crystal; symmetry; functional; Young's modulus [GPa]
rhombohedral Ca6La6ScGa6Al6Hf6SbO48; R-3; r2SCAN meta-GGA; 185
rhombohedral MgSi2P2Cl2; R-3m; r2SCAN+rVV10; 54
cubic CdIr2Se4; Fd-3m; r2SCAN meta-GGA; 99